- In-Ga-O in the amorphous phase (In:Ga at. ratio 3:1), In atom (neighbours O at 2.01, 2.12, 2.16 and 2.23 Å; H at 1.84 Å; nearest metal In at 3.29 Å; 1.84 Å from the defect) at an O vacancy holding two H (charge 0; as two H on metals; the missing O was bonded to 4 In; nearest metals In at 2.2 Å, In at 2.2 Å, In at 2.2 Å, In at 2.4 Å and In at 3.7 Å): HSE06 ΔSCF on r2SCAN geometries (remark: not checked against measurements; a learned potential made the glass) In 3d BE shift vs. mean In BE of the defect-free film 0.10 eV
- amorphous In-Zn oxide (In:Zn = 1:1), In atom (neighbours O at 2.09, 2.14, 2.17, 2.23 and 2.46 Å; H at 1.83 Å; nearest metal Zn at 2.80 Å; 1.83 Å from the defect) at an O vacancy holding two H (charge 0; as two H on metals; the missing O was bonded to 3 In and 1 Zn; nearest metals Zn at 1.9 Å, In at 2.1 Å, In at 2.2 Å, In at 2.8 Å and In at 3.0 Å): HSE06 ΔSCF on r2SCAN geometries (remark: not checked against measurements; a learned potential made the glass) In 3d BE shift vs. mean In BE of the defect-free film -0.20 eV
- amorphous In-Ga-Zn oxide (In:Ga:Zn = 10:1:1), In atom (with a share of the trapped electrons; neighbours O at 2.19, 2.23, 2.27 and 2.29 Å; nearest metal In at 3.10 Å; 3.23 Å from the defect) at interstitial H (charge -1; as a hydroxyl; nearest metals In at 2.7 Å, In at 2.8 Å, Zn at 2.9 Å, In at 3.2 Å and In at 3.3 Å): LAK ΔSCF on r2SCAN geometries (remark: not checked against measurements; a learned potential made the glass; it may ionize in a larger cell; metals trap two of the electrons, and in HSE06 such forms are almost never as stable as charge +1; without the cell's charged background, about 0.2 eV higher per unit of positive charge) In 3d BE shift vs. mean In BE of the defect-free film -0.42 eV
- In-Ga-O in the amorphous phase (In:Ga at. ratio 2:1), In atom (neighbours O at 2.07, 2.09, 2.16, 2.23, 2.37 and 2.55 Å; nearest metal Ga at 3.20 Å; 3.06 Å from the defect) at interstitial H (charge +1; as a hydroxyl; nearest metals In at 2.5 Å, In at 2.5 Å, In at 2.8 Å, In at 3.0 Å and In at 3.1 Å): HSE06 ΔSCF on r2SCAN geometries (remark: not checked against measurements; a learned potential made the glass; without the cell's charged background, about 0.2 eV higher per unit of positive charge) In 3d BE shift vs. mean In BE of the defect-free film 0.35 eV
- amorphous In-Ga-Zn oxide (In:Ga:Zn = 1:4:1), In atom (neighbours O at 2.07, 2.09, 2.15, 2.25, 2.30, 2.35 and 2.50 Å; nearest metal Ga at 3.00 Å), defect-free, quenched sample 5: HSE06 ΔSCF on r2SCAN geometries (remark: not checked against measurements; a learned potential made the glass) In 3d BE shift vs. mean In BE of the defect-free film -0.52 eV
- amorphous In-Ga-Zn oxide (In:Ga:Zn = 4:1:1), metal with a share of the trapped electrons at an O vacancy holding one H (charge -1; with two electrons trapped on metals): HSE06 ΔSCF on r2SCAN geometries (remark: not checked against measurements; a learned potential made the glass; without the cell's charged background, about 0.2 eV higher per unit of positive charge; most sites may ionize in a larger cell; some sites aren't minima in HSE06; some sites include a lasting rearrangement of the glass; most sites are probably less stable than at charge +1) mean In 3d core-level binding-energy shift over the 5 sites bonded to 3 O (relative to the In mean in the defect-free film) -0.21 eV, mean In 3d core-level binding-energy shift over the 18 sites bonded to 4 O (relative to the In mean in the defect-free film) -0.40 eV, chemical shift of the In 3d binding energy with respect to its average in the defect-free film, averaged over the 4 In atoms bound to 4 O and 1 H -0.22 eV, mean In 3d core-level binding-energy shift over the 4 sites bonded to 5 O (relative to the In mean in the defect-free film) -0.25 eV
- amorphous In-Ga-Zn-O (In:Ga:Zn = 3:2:1), In atom (neighbours O at 2.05, 2.06, 2.15, 2.18 and 2.28 Å; nearest metal Ga at 2.86 Å; 2.43 Å from the defect) at an O vacancy (charge +2; the missing O was bonded to 4 In; nearest metals In at 2.3 Å, In at 2.4 Å, In at 2.6 Å, In at 2.7 Å and Ga at 3.3 Å): HSE06 ΔSCF on r2SCAN geometries (remark: not checked against measurements; a learned potential made the glass; the structure isn't a minimum in HSE06; without the cell's charged background, about 0.2 eV higher per unit of positive charge) In 3d BE shift vs. mean In BE of the defect-free film 0.59 eV
- amorphous In-Ga oxide (In:Ga = 1:5), In atom (with a share of the trapped electrons; neighbours O at 2.14, 2.17, 2.21 and 2.22 Å; nearest metal Ga at 2.75 Å; 3.59 Å from the defect) at an O vacancy holding one H (charge -1; as H on metal; the missing O was bonded to 1 In and 2 Ga; nearest metals In at 1.9 Å, Ga at 2.0 Å, Ga at 2.8 Å, Ga at 3.5 Å and Ga at 3.6 Å): LAK ΔSCF on r2SCAN geometries (remark: not checked against measurements; a learned potential made the glass; it may ionize in a larger cell; metals trap two of the electrons, and in HSE06 such forms are almost never as stable as charge +1; without the cell's charged background, about 0.2 eV higher per unit of positive charge) In 3d BE shift vs. mean In BE of the defect-free film -1.07 eV
- amorphous In-Ga-Zn oxide (In:Ga:Zn = 1:3:6), In atom (with a share of the trapped electrons; neighbours O at 2.15, 2.25, 2.27 and 2.55 Å; nearest metal Zn at 2.73 Å; 1.64 Å from the defect) at an O vacancy with one H 3.6 Å away (charge -1; as H on metal; the missing O was bonded to 4 Zn; the metals nearest to the vacant site are Zn at 1.6 Å, In at 1.6 Å, Zn at 1.9 Å, Zn at 3.3 Å and Zn at 3.5 Å): LAK ΔSCF on r2SCAN geometries (remark: not checked against measurements; a learned potential made the glass; metals trap two of the electrons, and in HSE06 such forms are almost never as stable as charge +1; without the cell's charged background, about 0.2 eV higher per unit of positive charge) In 3d BE shift vs. mean In BE of the defect-free film -0.13 eV
- amorphous In-Ga-Zn-O (In:Ga:Zn = 5:1:3), In atom (neighbours O at 2.01, 2.09, 2.13, 2.14 and 2.32 Å; nearest metal In at 3.13 Å; 2.61 Å from the defect) at interstitial H (charge +1; as a hydroxyl; nearest metals Zn at 2.6 Å, In at 2.6 Å, In at 2.7 Å, In at 2.7 Å and In at 2.8 Å): LAK ΔSCF on r2SCAN geometries (remark: not checked against measurements; a learned potential made the glass; without the cell's charged background, about 0.2 eV higher per unit of positive charge) In 3d BE shift vs. mean In BE of the defect-free film 0.18 eV
- amorphous In-Ga-Zn-O (In:Ga:Zn = 5:1:6), nearest metal to an H on metal at an O vacancy holding one H (charge -1; with two electrons trapped on metals): HSE06 ΔSCF on r2SCAN geometries (remark: not checked against measurements; a learned potential made the glass; without the cell's charged background, about 0.2 eV higher per unit of positive charge; most sites may ionize in a larger cell; some sites include a lasting rearrangement of the glass; most sites are probably less stable than at charge +1) In 3d binding energy minus its mean value in the defect-free film (averaged over 8 In sites) -0.09 eV, lowest shift in In 3d core-electron binding energy (ΔCEBE) among 8 indium sites, measured from the indium mean in the defect-free film -0.51 eV, highest indium 3d binding-energy shift among the 8 sites occupied by indium, with that element's mean in the defect-free film taken as zero 0.23 eV
- amorphous In-Ga-Zn-O (In:Ga:Zn = 3:1:2), metal with a share of the trapped electrons at interstitial H (charge -1; with two electrons trapped on metals): r2SCAN ΔSCF (remark: not checked against measurements; a learned potential made the glass; without the cell's charged background, about 0.2 eV higher per unit of positive charge; most sites may ionize in a larger cell; some sites aren't minima in HSE06; most sites include a lasting rearrangement of the glass; most sites are probably less stable than at charge +1) In 3d binding energy minus its mean value in the defect-free film (averaged over 34 In sites) -0.43 eV, lowest shift in In 3d core-electron binding energy (ΔCEBE) among 34 indium sites, measured from the indium mean in the defect-free film -1.15 eV, highest indium 3d binding-energy shift among the 34 sites occupied by indium, with that element's mean in the defect-free film taken as zero 0.01 eV, mean In 3d core-level binding-energy shift over the 16 sites bonded to 4 O (relative to the In mean in the defect-free film) -0.37 eV, mean In 3d core-level binding-energy shift over the 8 sites bonded to 5 O (relative to the In mean in the defect-free film) -0.49 eV
- amorphous In2O3 (a-In2O3), nearest metal to an H on metal at an O vacancy holding two H (charge 0): HSE06 ΔSCF on r2SCAN geometries (remark: not checked against measurements; a learned potential made the glass; some sites aren't minima in HSE06; some sites include a lasting rearrangement of the glass) In 3d binding energy minus its mean value in the defect-free film (averaged over 14 In sites) 0.15 eV, lowest shift in In 3d core-electron binding energy (ΔCEBE) among 14 indium sites, measured from the indium mean in the defect-free film -0.35 eV, highest indium 3d binding-energy shift among the 14 sites occupied by indium, with that element's mean in the defect-free film taken as zero 0.57 eV, 1σ spread of the In 3d core-level binding-energy shift over 14 sites where that atom is In 0.26 eV, chemical shift of the In 3d binding energy with respect to its average in the defect-free film, averaged over the 4 In atoms bound to 4 O and 1 H 0.26 eV, chemical shift of the In 3d binding energy with respect to its average in the defect-free film, averaged over the 6 In atoms bound to 5 O and 1 H -0.01 eV
- a-Al2O3-coated a-InGaZnO4, In atom (bonded to 5 O at 2.08 to 2.44 Å; 2.4 Å from the defect's centre; 6.0 Å into the amorphous InGaZnO4 from the other interface) at an O vacancy with added F (charge +1; 6.0 Å into the amorphous InGaZnO4 from the interface) in a stack: PBEsol ΔSCF on HSE06 geometries (remark: atoms' shifts narrowly missed their lab check; one small model of the interface; includes a wider rearrangement of the stack) In 3d chemical shift relative to the same atom in the absence of the defect 0.25 eV, In 3d core-level shift in the initial-state approximation, with respect to the same atom in the absence of the defect 0.23 eV, contribution of final-state screening to the indium 3d XPS shift compared with the same atom without the defect 0.02 eV
- amorphous InGaZnO4, In atom (neighbours O at 2.06, 2.07, 2.16 and 2.21 Å; H at 1.84 Å; nearest metal In at 3.24 Å; 1.84 Å from the defect) at an O vacancy holding two H (charge 0; as one H on metal and a hydroxyl; the missing O was bonded to 3 In; nearest metals In at 2.0 Å, In at 2.2 Å, In at 2.3 Å, Zn at 3.0 Å and In at 3.2 Å): r2SCAN ΔSCF (remark: not checked against measurements; a learned potential made the glass; includes a lasting rearrangement of the glass) In 3d BE shift vs. mean In BE of the defect-free film 0.00 eV
- amorphous In-Ga-Zn oxide (In:Ga:Zn = 4:2:3), In atom (with a share of the trapped electrons; neighbours O at 2.21, 2.25, 2.25 and 2.35 Å; nearest metal In at 2.86 Å; 1.75 Å from the defect) at an O vacancy (charge 0; the missing O was bonded to 2 In and 1 Zn; nearest metals In at 1.8 Å, Zn at 2.0 Å, In at 2.1 Å, In at 3.5 Å and Ga at 3.5 Å): HSE06 ΔSCF on r2SCAN geometries (remark: not checked against measurements; a learned potential made the glass) In 3d BE shift vs. mean In BE of the defect-free film -0.26 eV
- In-Zn-O in the amorphous phase (In:Zn at. ratio 1:2), random atom, defect-free: LAK ΔSCF on r2SCAN geometries (remark: not checked against measurements; a learned potential made the glass) ΔE_B(In 3d) relative to the In average in the defect-free film (mean of 14 sites) 0.02 eV, minimum ΔE_B(In 3d) over 14 sites, referenced to the mean for In in the defect-free film -0.50 eV, In 3d core-level shift (CLS) from the mean In 3d BE of the defect-free film, maximum across 14 sites 0.54 eV, 1σ spread of the In 3d core-level binding-energy shift over 14 sites 0.27 eV, mean In 3d core-level binding-energy shift over the 9 sites bonded to 5 O (relative to the In mean in the defect-free film) 0.13 eV, mean In 3d core-level binding-energy shift over the 5 sites bonded to 6 O (relative to the In mean in the defect-free film) -0.18 eV
- amorphous In-Ga-Zn oxide (In:Ga:Zn = 2:1:3), In atom (with a share of the trapped electrons; neighbours O at 2.07, 2.21, 2.34 and 2.47 Å; nearest metal In at 2.72 Å; 2.84 Å from the defect) at interstitial H (charge -1; as a hydroxyl; nearest metals Ga at 2.3 Å, Zn at 2.6 Å, Ga at 2.6 Å, In at 2.8 Å and In at 2.8 Å): HSE06 ΔSCF on r2SCAN geometries (remark: not checked against measurements; a learned potential made the glass; metals trap two of the electrons, and in HSE06 such forms are almost never as stable as charge +1; includes a lasting rearrangement of the glass; without the cell's charged background, about 0.2 eV higher per unit of positive charge) In 3d BE shift vs. mean In BE of the defect-free film -0.18 eV
- In-Zn-O in the amorphous phase (In:Zn at. ratio 5:1), In atom (neighbours O at 2.13, 2.20, 2.23, 2.23, 2.28 and 2.39 Å; nearest metal Zn at 2.87 Å; 2.4 Å from the defect) at an O vacancy (charge +2; the missing O was bonded to 4 In; nearest metals In at 1.8 Å, In at 2.4 Å, In at 2.9 Å, In at 3.0 Å and Zn at 3.2 Å): r2SCAN ΔSCF (remark: not checked against measurements; a learned potential made the glass; without the cell's charged background, about 0.2 eV higher per unit of positive charge) In 3d BE shift vs. mean In BE of the defect-free film 0.25 eV
- amorphous In-Ga-Zn-O (In:Ga:Zn = 3:1:1), In atom (with a share of the trapped electrons; neighbours O at 2.08, 2.11 and 2.14 Å; nearest metal In at 2.76 Å; 1.56 Å from the defect) at an O vacancy with one H 3.6 Å away (charge -1; as H on metal; the missing O was bonded to 2 In and 1 Zn; the metals nearest to the vacant site are In at 1.6 Å, In at 2.1 Å, In at 2.2 Å, Zn at 2.6 Å and Zn at 3.1 Å): r2SCAN ΔSCF (remark: not checked against measurements; a learned potential made the glass; it may ionize in a larger cell; metals trap two of the electrons, and in HSE06 such forms are almost never as stable as charge +1; without the cell's charged background, about 0.2 eV higher per unit of positive charge) In 3d BE shift vs. mean In BE of the defect-free film -0.60 eV
- CuAu-type In0.5Ga0.5As, tellurium–beryllium defect pair (Te_As–Be_Ga), In and Ga in alternate (001) planes (the real alloy is mostly random), charge 0, atom: In with 3 As at 2.60 to 2.61 Å and 1 Te at 2.84 Å, 2.8 Å from the defect: HSE06 ΔSCF on r2SCAN geometries (remark: such values missed their lab check, which had only other elements; one k-point can split like atoms by about 0.3 eV) In 3d XPS chemical shift relative to the defect-free host 0.22 eV
- amorphous In-Ga-Zn-O (In:Ga:Zn = 2:1:2), In atom (with a share of the trapped electrons; neighbours O at 2.10, 2.24, 2.28 and 2.46 Å; nearest metal Ga at 2.62 Å; 2.2 Å from the defect) at an O vacancy holding one H (charge -1; as H on metal; the missing O was bonded to 3 In and 1 Ga; nearest metals Ga at 1.8 Å, In at 2.2 Å, In at 2.4 Å, In at 2.5 Å and Ga at 3.4 Å): HSE06 ΔSCF on r2SCAN geometries (remark: not checked against measurements; a learned potential made the glass; it may ionize in a larger cell; metals trap two of the electrons, and in HSE06 such forms are almost never as stable as charge +1; without the cell's charged background, about 0.2 eV higher per unit of positive charge) In 3d BE shift vs. mean In BE of the defect-free film -0.43 eV
- zinc-blende ZnSe (F-43m, cubic), hydrogen–indium defect pair (H_i–In_Zn), charge 0, atom: In with 1 H at 1.81 Å and 4 Se at 2.63 to 2.84 Å, part of the defect: r2SCAN ΔSCF (remark: such values missed their lab check, which had only other elements) ΔE_B(In 3d) relative to In_Zn (q = +1) -1.05 eV, In 3d initial-state CLS vs. In_Zn (q = +1) -1.04 eV, final-state relaxation contribution to the In 3d BE shift (reference: In on the Zn sublattice at charge +1) -0.01 eV
- In-Zn-O in the amorphous phase (In:Zn at. ratio 2:1), In atom (neighbours O at 2.17, 2.18, 2.20, 2.24 and 2.27 Å; H at 1.84 Å; nearest metal In at 3.22 Å; 1.84 Å from the defect) at interstitial H (charge -1; as H on metal; nearest metals In at 1.8 Å, In at 2.0 Å, Zn at 2.9 Å, Zn at 3.1 Å and In at 3.4 Å): HSE06 ΔSCF on r2SCAN geometries (remark: not checked against measurements; a learned potential made the glass; usually not the lowest form at this charge; without the cell's charged background, about 0.2 eV higher per unit of positive charge) In 3d BE shift vs. mean In BE of the defect-free film -0.29 eV